Simulation summary

Calculations on Mo incorporated on the Si sublattice in 4H-silicon carbide (P6_3mc) (4H polytype, charge +1, spin 1/2, on the quasi-cubic site of Si, about Cs symmetry, nucleus: C with 4 Si at 1.87 to 1.89 Å, 4.37 Å from the atom with the most spin, mean of 2 alike) with r²SCAN on HSE06 geometries yield a net spin within the atom's Voronoi cell of 0.002 electrons.

Calculations on the N-Ti pair (N_{O}–Ti_{Hf}) in zircon-type hafnium silicate (charge 0, spin 1/2, about Cs symmetry, nucleus: Hf with 7 O at 2.10 to 2.28 Å and 1 N at 2.31 Å, 2.31 Å from the atom with the most spin) with r²SCAN on HSE06 geometries yield a net spin within the atom's Voronoi cell of -0.011 electrons.

With DFT-HSE06, we obtain for Al on Mg's site next to Ti on Mg's site in MgO (Fm-3m) (charge +1, spin 1, about C2v symmetry, nucleus: Ti with 6 O at 2.14 to 2.17 Å, part of the defect and with the most spin) a net spin within the atom's Voronoi cell of 1.672 electrons, an atomic s spin population ρs (PAW sphere) of 0.010 electrons, a net p-electron spin within the atom's projector augmented-wave sphere of 0.011 electrons and a d contribution to the site's PAW-sphere spin magnetisation of 1.580 electrons.

With DFT-HSE06, we obtain for Y on Hf's site next to interstitial Cu in monoclinic HfO2 (P21/c) (charge -1, spin 1/2, about C1 symmetry, nucleus: Hf with 7 O at 2.04 to 2.26 Å, 4.28 Å from the atom with the most spin) (remark: this charge is never the stable one) a net spin within the atom's Voronoi cell of 0.018 electrons, an atomic s spin population ρs (PAW sphere) of 0.001 electrons, a net p-electron spin within the atom's projector augmented-wave sphere of 0.001 electrons and a d contribution to the site's PAW-sphere spin magnetisation of 0.017 electrons.

Calculations on In on Si's site next to interstitial Cr in diamond cubic Si (Fd-3m) (charge 0, spin 5/2, about C3v symmetry, nucleus: Si with 4 Si at 2.35 to 2.36 Å, 4.5 Å from the atom with the most spin, mean of 3 alike) with DD-PBE0 on HSE06 geometries yield a net spin within the atom's Voronoi cell of 0.009 electrons.

With DD-PBE0 on HSE06 geometries, we obtain for the P-Ti pair (P_{Si}–Ti_{Si}) in β-silicon nitride (charge -2, spin 1/2, about C1 symmetry, nucleus: Si with 4 N at 1.67 to 1.77 Å, 2.96 Å from the atom with the most spin) a net spin within the atom's Voronoi cell of 0.005 electrons.

With DFT-HSE06, we obtain for Sc on Hf's site in HfZrO4 (Pc) (polar orthorhombic phase, Hf and Zr in alternate (001) planes, charge +1, spin 1, about C1 symmetry, nucleus: Hf with 7 O at 2.02 to 2.25 Å, 2.25 Å from the atom with the most spin) (remark: a lower, rearranged state exists) a net spin within the atom's Voronoi cell of -0.012 electrons, a net p-electron spin within the atom's projector augmented-wave sphere of -0.001 electrons and a d contribution to the site's PAW-sphere spin magnetisation of -0.012 electrons.

With PBEsol on HSE06 geometries, we obtain for Ti on Ga's site in zinc-blende GaP (F-43m) (charge -1, spin 1, about Td symmetry, nucleus: Ti with 4 P at 2.45 Å, part of the defect and with the most spin) a net spin within the atom's Voronoi cell of 1.372 electrons.

Calculations on the Al-Al pair (Al_{La}–Al_{La}) in hexagonal lanthana (charge +1, spin 1/2, about C1 symmetry, nucleus: La with 7 O at 2.31 to 2.75 Å, 2.75 Å from the atom with the most spin) with DFT-HSE06 yield a net spin within the atom's Voronoi cell of 0.009 electrons, an atomic s spin population ρs (PAW sphere) of 0.001 electrons, a net p-electron spin within the atom's projector augmented-wave sphere of 0.008 electrons, a d contribution to the site's PAW-sphere spin magnetisation of -0.002 electrons and a f-projected spin magnetization within the atom's PAW sphere of 0.002 electrons.

With r²SCAN on HSE06 geometries, we obtain for Cr incorporated on the Sn sublattice in rutile tin dioxide (charge +2, spin 1, about C2v symmetry, nucleus: O with 1 Cr at 1.88 Å and 2 Sn at 2.13 to 2.16 Å, 1.88 Å from the atom with the most spin, mean of 4 alike) a net spin within the atom's Voronoi cell of -0.004 electrons.

With DFT-HSE06, we obtain for an interstitial Ir atom in α-aluminum oxide (charge -2, spin 1/2, about C1 symmetry, nucleus: Ir with 4 Al at 2.21 to 2.53 Å and 4 O at 2.28 to 2.51 Å, part of the defect and with the most spin) (remark: a lower, rearranged state exists) a net spin within the atom's Voronoi cell of 0.662 electrons, an atomic s spin population ρs (PAW sphere) of 0.363 electrons, a net p-electron spin within the atom's projector augmented-wave sphere of 0.003 electrons, a d contribution to the site's PAW-sphere spin magnetisation of 0.570 electrons and a f-projected spin magnetization within the atom's PAW sphere of 0.001 electrons.

Calculations on an In-on-P antisite defect in cubic indium phosphide (F-43m) (charge +2, spin 1, about C3v symmetry, nucleus: In with 4 P at 2.54 to 2.57 Å, 6.49 Å from the atom with the most spin, mean of 6 alike) with PBEsol on HSE06 geometries (remark: the ground state is unsure) yield a net spin within the atom's Voronoi cell of 0.014 electrons.

With r²SCAN on HSE06 geometries, we obtain for the B-Mg pair (B_{N}–Mg_{B}) in h-boron nitride (P6_3/mmc) (at the measured lattice, charge +2, spin 1/2, about Cs symmetry, nucleus: B with 3 N at 1.53 to 1.62 Å, part of the defect and with the most spin) a net spin within the atom's Voronoi cell of 0.467 electrons.

With DFT-HSE06, we obtain for substitutional Mn in α-germanium (at the measured lattice, charge -2, spin 5/2, about Td symmetry, nucleus: Ge with 4 Ge at 2.44 to 2.45 Å, 6.19 Å from the atom with the most spin, mean of 12 alike) a net spin within the atom's Voronoi cell of 0.008 electrons, an atomic s spin population ρs (PAW sphere) of 0.002 electrons and a net p-electron spin within the atom's projector augmented-wave sphere of 0.003 electrons.

Calculations on the Al-Zr pair (Al_{Si}–Zr_{Si}) in low quartz (silica) (charge 0, spin 1/2, about C1 symmetry, nucleus: Si with 4 O at 1.60 to 1.62 Å, 5.45 Å from the atom with the most spin) with r²SCAN on HSE06 geometries (remark: HSE06, which gave the structure, may spread the hole too far) yield a net spin within the atom's Voronoi cell of 0.000 electrons.

With PBEsol on HSE06 geometries, we obtain for the Hf-Y pair (Hf_{Zr}–Y_{Zr}) in monoclinic zirconium dioxide (charge +1, spin 1, about C1 symmetry, nucleus: Y with 7 O at 2.17 to 2.37 Å, part of the defect, 2.37 Å from the atom with the most spin) a net spin within the atom's Voronoi cell of -0.005 electrons.

With DFT-HSE06, we obtain for the N-vacancy pair (N_{O}–V_{Y}) in cubic yttria (Ia-3) (charge -1, spin 1/2, on the Y site with 6 O at a mean 2.28 Å, about C1 symmetry, nucleus: Y with 5 O at 2.25 to 2.30 Å and 1 N at 2.41 Å, 2.41 Å from the atom with the most spin) (remark: this charge is never the stable one) a net spin within the atom's Voronoi cell of 0.005 electrons, an atomic s spin population ρs (PAW sphere) of -0.001 electrons, a net p-electron spin within the atom's projector augmented-wave sphere of -0.001 electrons, a d contribution to the site's PAW-sphere spin magnetisation of 0.006 electrons and a f-projected spin magnetization within the atom's PAW sphere of 0.002 electrons.

Calculations on the Al-Al pair (Al_{C}–Al_{C}) in diamond (carbon) (charge +1, spin 1/2, about Cs symmetry, nucleus: C with 3 C at 1.50 to 1.51 Å and 1 Al at 1.94 Å, with the most spin) with r²SCAN on HSE06 geometries yield a net spin within the atom's Voronoi cell of 0.285 electrons.

With DFT-HSE06, we obtain for W on Si's site in zinc-blende SiGe (F-43m) (an ordered alloy, charge 0, spin 1, about Td symmetry, nucleus: W with 4 Ge at 2.48 to 2.49 Å, part of the defect and with the most spin) a net spin within the atom's Voronoi cell of 1.794 electrons, an atomic s spin population ρs (PAW sphere) of 0.140 electrons, a net p-electron spin within the atom's projector augmented-wave sphere of -0.002 electrons, a d contribution to the site's PAW-sphere spin magnetisation of 1.387 electrons and a f-projected spin magnetization within the atom's PAW sphere of -0.001 electrons.